Calculated properties

α-quartz SiO2 (P3221), Fe on Si's site, charge -2, spin 2, about C2 symmetry, nucleus: O with 2 Si at 1.59 to 1.63 Å, 4.44 Å from the atom with the most spin, mean of 2 alike
functional: r2SCAN on HSE06 geometries
electric quadrupole interaction constant eQV_zz/h of O-17: -4.96 MHz
site spin magnetisation (Voronoi-cell integration): 0.002 electrons

c-indium(III) oxide, (O_i + Si_In) complex, charge 0, spin 1/2, on the In site with 6 O at a mean 2.19 Å, about C1 symmetry, nucleus: O with 1 Si at 1.62 Å and 1 In at 2.47 Å, part of the defect, 2.09 Å from the atom with the most spin
functional: HSE06
remark: this charge is never the stable one; the sign means little, as η is near 1
electric quadrupole interaction constant eQV_zz/h of O-17: 4.48 MHz
η_EFG: 0.99

monoclinic hafnia, (v_O + v_Hf) complex, charge -3, spin 1/2, on the O site with 3 Hf at a mean 2.08 Å, about C1 symmetry, nucleus: O with 4 Hf at 2.15 to 2.23 Å, 2.23 Å from the atom with the most spin
functional: HSE06
remark: the sign means little, as η is near 1
electric quadrupole interaction constant eQV_zz/h of O-17: -0.64 MHz
η_EFG: 0.95

cubic yttria (Ia-3), v_Y, charge +1, spin 1, on the Y site with 6 O at a mean 2.28 Å, about C1 symmetry, nucleus: O with 1 O at 1.32 Å and 2 Y at 2.58 to 2.62 Å, 3.84 Å from the atom with the most spin, mean of 2 alike
functional: HSE06
remark: the state is in doubt; the sign means little, as η is near 1
electric quadrupole interaction constant eQV_zz/h of O-17: 15.0 MHz
η_EFG: 0.93

zinc(II) oxide (ZnO), (v_Zn + Li_Zn) complex, charge -2, spin 1/2, about C1 symmetry, nucleus: O with 2 Zn at 1.97 Å and 1 Li at 1.98 Å, with the most spin
functional: r2SCAN on HSE06 geometries
electric quadrupole interaction constant eQV_zz/h of O-17: -11.9 MHz
site spin magnetisation (Voronoi-cell integration): 0.782 electrons

alpha-aluminum oxide (R-3c), (O_i + C_Al) complex, charge +2, spin 1/2, about C1 symmetry, nucleus: O with 1 O at 1.40 Å and 1 C at 1.41 Å, part of the defect, 2.08 Å from the atom with the most spin
functional: DD-PBE0 on HSE06 geometries
remark: the sign means little, as η is near 1
electric quadrupole interaction constant eQV_zz/h of O-17: 17.9 MHz

monoclinic ZrO2 (P21/c), Al on Zr's site, charge +1, spin 1, about C1 symmetry, nucleus: O with 1 Al at 1.98 Å and 3 Zr at 2.20 to 2.64 Å, 3.05 Å from the atom with the most spin
functional: r2SCAN on HSE06 geometries
remark: a lower, rearranged state exists
electric quadrupole interaction constant eQV_zz/h of O-17: -1.72 MHz
site spin magnetisation (Voronoi-cell integration): 0.098 electrons

4H-SiC (P63mc), O on C's site next to interstitial F, 4H polytype, charge 0, spin 1/2, on the quasi-cubic site of C, about Cs symmetry, nucleus: O with 2 Si at 1.63 Å, part of the defect, 2.94 Å from the atom with the most spin
functional: r2SCAN on HSE06 geometries
electric quadrupole interaction constant eQV_zz/h of O-17: -5.85 MHz
site spin magnetisation (Voronoi-cell integration): 0.011 electrons